Simulation summary

With r2SCAN+rVV10, we obtain for the (011̄2) surface of AcAgAsBiMg in P3m1, trigonal a surface energy of 0.71 J/m2.
Calculations on O₆Tl₂W in Pbcn, orthorhombic with HSE06 yield a theoretical least direct gap of 2.92 eV.
Calculations on Mo₅O₈Sr in P2₁/c, monoclinic with r²SCAN yield a density of 7.08 g/cm³, an energy above competing phases of -56 meV/atom and a cohesive energy of 5.93 eV/atom.
With r2SCAN+rVV10, we obtain for BBiMnY₂ in Cmmm, orthorhombic a density of 6.90 g/cm³, an energy above competing phases of 99 meV/atom, a cohesive energy of 4.79 eV/atom and a states at Fermi level of 0.44 per eV per atom.
With r2SCAN+rVV10, we obtain for NdPd3H4 in C2 a formation energy of -0.45 eV/atom.
Calculations on MnO₆SSr in P2₁, monoclinic with r2SCAN+U yield a volume of 13.2 Å³/atom.
Calculations on MnO₆Os₂ in P4₂/mnm, tetragonal with r2SCAN+U yield a magnetic moment of 0.00 μB/atom.
Calculations on the (100) surface of Ni2Fe2O5 in C2/m with r2SCAN+U yield a surface energy of 0.86 J/m2.
With r²SCAN, we obtain for Pd5Se8 in F-43m a shear modulus of 14 GPa and a Young's modulus of 38 GPa.
Calculations on MoS₆V₂ in P6₃/mcm, hexagonal with r2SCAN+rVV10 yield a formation energy of -0.99 eV/atom.
Calculations on HfO₅V₂ in P2₁/c, monoclinic with r2SCAN+U+rVV10 yield a volume of 10.9 Å³/atom.
Calculations on AgCrCsFeO₉V₂ in P2₁/m, monoclinic with HSE06 yield a theoretical band gap of 2.93 eV.
With HSE06, we obtain for LaO₃Y in Ibca, orthorhombic a theoretical least direct gap of 4.99 eV and a theoretical band gap with spin-orbit coupling of 4.80 eV.
With r2SCAN+U, we obtain for Fe23O33 in C2/m a formation energy of -1.64 eV/atom.
Calculations on BiCoRh in F4̄3m, cubic with r2SCAN+rVV10 yield a formation energy of 0.32 eV/atom.
With rev-vdW-DF2, we obtain for GeSeTe in P2₁/m, monoclinic a volume of 27.0 Å³/atom.